Computed values

Br2ICl (space group C2/m) was studied in r2SCAN+D3(BJ), where its average electronic part of the relative permittivity equals 6.258 and its n_avg (long-wavelength limit, mean over directions) equals 2.502. Within PET-MAD-S 1.6+D3(BJ) (machine-learned potential), Zr₃TiF₈ (space group #160) is found to have a shear modulus (VRH average) of 25.24 GPa, a modulus of elasticity (Hill average) of 59.77 GPa, an elastic stiffness c11 of 168.9 GPa, an elastic stiffness c12 of -7.79 GPa, an elastic stiffness c13 of -0.91 GPa and an elastic stiffness c33 of 34.51 GPa. GaAl₃P₂Sb₂ (space group #160) was studied in HSE06, where its theoretical band gap equals 0.55 eV. Within HSE12, TiCu3 (space group Pmmn) is found to have a density of electronic states g(E) within roughly 0.2 eV on either side of the Fermi level of 0.458 states/eV per atom. Within SevenNet-l3i5 (machine-learned potential), L12 VIr₃ (-1.5% uniaxial strain along [001]) is found to have a lowest ω_opt(Γ) (< 0 if imaginary) of 81.43 cm^-1. Cu₂C₄N₂H₄IBr (space group #1) was studied in PET-MAD-S 1.6+D3(BJ) (machine-learned potential), where its bulk modulus K equals 16 GPa. Within HSE06+BSE, titanium orthosilicate (TiSiO₄) (space group #216) is found to have an E_b^exc of the direct-exciton ground state of 2.287 eV, an E_opt (first bright exciton) of 4.099 eV and a RI at 589 nm (incl. excitons) of 1.689. Within r2SCAN+rVV10, Al4Te2SeS (space group R3m) is found to have a theoretical band gap of 1.30 eV. Within r2SCAN, Ti₂HgBr₄ (space group #12) (remark: doubtful: the gap is so narrow that the bands may be inverted) is found to have a directionally averaged hole effective mass (harmonic mean) of 1.587 m0. Within PBEsol, Rb2TeS2 (space group Cmc21) (+2% biaxial strain in the (001) plane) is found to have a theoretical band gap of 0.98 eV. HgZn₃S₄ (space group #8) (at 1 GPa) was studied in r2SCAN, where its volume per atom equals 20.8 A^3/atom. BaSrMgB₂S₆ (space group #8) was studied in optB88-vdW (remark: doubtful: it includes the strain energy of another functional's geometry), where its E_form equals -1.46 eV atom⁻¹.